RPBE gives an isolated Cl adatom on the bare TiN(100) surface (remark: the same calculation in r2SCAN+rVV10 missed its lab check on barriers; the program warned about an electronic state) a hopping barrier along the easiest diffusion direction of 0.369 eV.
r2SCAN+rVV10 gives a periodic (110) heterostructure of alternating B1-phase SrO and BaO layers (2 and 1 cation planes in turn, stress-free, space group Immm) (remark: not checked against measurements) an average Sr bond length of 2.601 Å, a minimum bond length around Sr of 2.532 Å, an effective coordination number (ECoN) of Sr of 5.9, a maximum displacement of strontium atoms from their ideal sites of 0.02 Å, an average Ba bond length of 2.696 Å and a minimum bond length around Ba of 2.641 Å.